Calculated properties

## MgCdSn$_{2}$As$_{4}$ (I-4), Zn$_{\mathrm{Sn}}$ center
the study of a defect (r2SCAN+rVV10, against HSE06's band edges) results
formation energy of the defect with the Fermi level at mid-gap, under growth conditions that favour it: 1.57 eV
defect formation energy at mid-gap on the lowest-energy site under the most favorable growth conditions: 1.57 eV

## beta-cadmium diphosphide, Mg$_{\mathrm{i}}$ center
the study of a defect (r2SCAN, against HSE06's band edges) results
formation energy of the defect with the Fermi level at mid-gap, under growth conditions that favour it: 2.21 eV
midgap interstitial formation energy E$_{form}$ relative to the elemental phase: 1.01 eV

## defect spinel Zn$_{2}$Ti$_{3}$O$_{8}$, In$_{\mathrm{Ti}}$ center
the study of a defect (r2SCAN, against HSE06's band edges, with one trapped carrier's self-interaction removed) results
formation energy of the defect with the Fermi level at mid-gap, under growth conditions that favour it: 1.25 eV
defect formation energy at mid-gap on the lowest-energy site under the most favorable growth conditions: 1.25 eV

## PdGeS$_{3}$ (C2/m), Na$_{\mathrm{Pd}}$ center
the study of a defect (r2SCAN+rVV10, against HSE06's band edges) results
formation energy of the defect with the Fermi level at mid-gap, under growth conditions that favour it: 1.30 eV